First-principles data

- tetragonal titanium tungsten selenide TiWSe5 (space group I4mm, tetragonal): PET-OMat-S (machine-learned potential) (remark: without LO-TO splitting) highest-frequency Γ mode without LO–TO splitting 295 1/cm
- rhombohedral ordered Ta0.5Nb0.5Ge (space group R-3m, rhombohedral): DFT-PBE density 9.563 g/cm3, mean NN distance 2.628 Å, unit-cell edge length a 3.721 Å, length of lattice vector c 18.21 Å, average Ge-site bond length (6 nearest neighbors) 2.630 Å
- monoclinic ZrPtSb2Cl2 (space group P2/m, monoclinic): optB88-vdW (remark: doubtful) density of states N(E) averaged over approximately EF ± 0.2 eV 0.339 states/eV per atom
- CaZn3O4 (space group R3m), -2.4% uniaxial strain along [11-20]: DFT (r2SCAN) theoretical Eg 1.46 eV
- rhombohedral gallium aluminum nitride Ga4Al3N7 (space group R3m, rhombohedral): PET-OMat-S (machine-learned potential) lowest ω_opt(Γ) (< 0 if imaginary) 71.23 1/cm
- Al7P2As5 (space group R3m): DFT (LDA) hole eff. mass (directional harmonic avg.) 0.278 m_e
- trigonal ordered NbS0.25Se1.75 (space group P3m1, trigonal): DFT (LDA) (remark: doubtful: it includes the strain energy of another functional's geometry) enthalpy of formation -0.92 eV/atom
- cubic vanadium cobalt germanide V4Co7Ge6 (space group Im-3m, cubic): MACE-MPA-0 (machine-learned potential) cell volume per atom 12.8 A^3/atom
- hexagonal tantalum germanide TaGe (space group P6_3/mmc, hexagonal): DFT-PBE lowest ω_opt(Γ) (< 0 if imaginary) 30.89 1/cm
- trigonal ordered SnS0.5Se1.5 (space group P-3m1, trigonal), ε_biax = +1% in the (0001) plane: GLLB-SC hole eff. mass (directional harmonic avg.) 1.059 m_e
- CaCuP (space group P63/mmc): r²SCAN+D4 density of states N(E) averaged over approximately EF ± 0.2 eV 0.097 states/eV per atom
- tetragonal barium zirconium tin oxide Ba2ZrSnO6 (space group P4/mmm, tetragonal): DFT (r2SCAN) cell volume per atom 14.5 A^3/atom
- trigonal NbMoS3Se (space group P3m1, trigonal), pressure: 4.5 GPa: PBE+D3(BJ) unit-cell edge length a 3.211 Å, length of lattice vector c 11.61 Å, density 5.833 g/cm3, mean NN distance 2.435 Å, smallest first-neighbour distance of molybdenum 2.391 Å, maximum distance from Mo to its first-shell neighbors 2.516 Å
- ordered WS1.5Se0.5, nanosheet, ε = +4% along the shortest lattice translation, zero transverse strain: Stillinger-Weber (force field) E_strained − E_unstrained 17.34 meV/atom, σ2D (uniaxial, tensile positive) 4.615 N/m
- CaLaSn6 (space group P4/mmm), +2% biaxial strain in the (110) plane: DFT-PBEsol density of states N(E) averaged over approximately EF ± 0.2 eV 0.497 states/eV per atom, E_strained − E_unstrained 7.308 meV/atom, average in-plane stress (σxx + σyy)/2 (tensile > 0) 2.111 GPa
- trigonal titanium tin sulfide TiSnS4 (space group P-3m1, trigonal), ε_biax = +1.6% in the (0001) plane: r²SCAN+rVV10 theoretical Eg 0.65 eV